DFT results

Cd<sub>4</sub>SSe<sub>2</sub>Te in Pmm2, -1% [010] uniaxial strain by PBEsol → volume 29 Å³ per atom
Cs<sub>3</sub>Cl<sub>2</sub>Br in Immm, -3.6% strain along [100], no Poisson relaxation by PBE → computed smallest direct gap 4.581 eV
ordered Mg<sub>0.5</sub>Zn<sub>0.5</sub>O in P4mm, -0.75% [001] uniaxial strain by PBEsol → volume 10 Å³ per atom
PbCaTi<sub>2</sub>O<sub>6</sub> in I-42m by PBE → energy of formation -2.7 eV per atom
SnBi<sub>4</sub>Te<sub>7</sub> in P-3m1, -0.75% (0001) biaxial strain by GFN1-xTB (tight binding) → volume 29 Å³ per atom
BiTlSe<sub>2</sub> in R-3m by r2SCAN (remark: without LO-TO splitting) → top optical phonon 148 cm⁻¹
rhombohedral KNbO<sub>3</sub> in R3m by PBEsol → energy relative to the P4mm structure -1.41 meV/atom
Sr<sub>2</sub>TiSnO<sub>6</sub> in I4/m, -2.4% (001) biaxial strain by PBE → lattice constant a 5.514 Å, lattice constant c 8.258 Å, density 5.790 g/cm³, mean distance to the nearest neighbour 2.096 Å, shortest distance from Sn to its first shell of neighbours 2.035 Å, longest distance from Sn to its first shell of neighbours 2.106 Å
Ga<sub>3</sub>AsSb<sub>2</sub> in I-4m2 by PBEsol → lattice constant a 4.218 Å, lattice constant c 17.88 Å, density 5.510 g/cm³, mean distance to the nearest neighbour 2.564 Å
Pb5SSe2Te2 in R3m by PET-OMat-S (machine-learned potential) (remark: without LO-TO splitting) → top optical phonon 188 cm⁻¹
Hf4NbC5 in R-3m by WC → density of states within about 0.2 eV of the Fermi level 0.234 states/eV per atom
CdGaAlSe<sub>4</sub> in I-4 by LDA → elastic constant C13 35.08 GPa, elastic constant C33 61.77 GPa, elastic constant C44 33.46 GPa, Poisson's ratio (Hill average) 0.270, longitudinal speed of sound in a polycrystal 3.745 km/s, transverse speed of sound in a polycrystal 2.103 km/s
LiBeP in P4/nmm, on the lattice of LiBeAs by GW (G₀W₀@PBE) → computed smallest direct gap 2.406 eV
Zn7S4Se3 in R3m by optB88-vdW → lowest optical phonon at the zone centre (negative if imaginary) 32.91 cm⁻¹
Ga<sub>3</sub>AlPAs<sub>3</sub> in Cm, +1.6% (010) biaxial strain by GLLB-SC → hole mass (harmonic mean over directions) 0.182 m_e
NaRb3H4 in Pmmm by PET-OMat-S (machine-learned potential) → volume 24 Å³ per atom